DFT results

| Crystal | Space group | Case | Method | Remark | Result |
|---|---|---|---|---|---|
| AlSiTe | R-3m | 2D slab, 1 layer | r²SCAN+rVV10 | - | mean electron effective mass 0.30 electron masses |
| TiIrPdCu(110) | F-43m | 4.3 Å film | PBEsol | doubtful: the cells may differ in a second way, such as a distortion that only some of them made, so their differences needn't come from the stated change | work function 4.60 eV |
| ScCo<sub>2</sub>C | P6<sub>2</sub>22 | neutral Co vacancy (V<sub>Co</sub>), 36-atom cell, from the pure elements | PBEsol | - | formation energy 1.49 eV |
| In<sub>3</sub>P<sub>2</sub>As(100) | C2 | 18.9 Å film | r2SCAN | - | ionization potential 5.25 eV |
| Th3P4-type Np3As4 | I-43d | Ti substituting for Np, 16.7% Ti | r²SCAN+SOC | - | density of states within about 0.4 eV of the Fermi level 0.714 states/eV per atom; net spin moment of the cell 14.88 μB; largest spin moment on one atom 3.198 μB; largest orbital moment on one atom, in size 1.893 μB |
| CaLaCo<sub>4</sub> | F-43m | neutral Ca vacancy (V<sub>Ca</sub>), 24-atom cell, from the pure elements | r2SCAN | - | formation energy -0.08 eV |
| CsFeS<sub>2</sub>O<sub>8</sub> | P-3 | N replacing O (N<sub>O</sub>) (2-fold site), 12.5% N | revTPSS | not the ground state | calculated widest gap near the Fermi level 2.955 eV; calculated gap between filled and empty levels 0.781 eV |
| Heusler NbRu<sub>2</sub>Al | - | Pd replacing Ru (Pd<sub>Ru</sub>), 1 in 16 | N12 | - | density of states within about 0.4 eV of the Fermi level 0.306 states/eV per atom |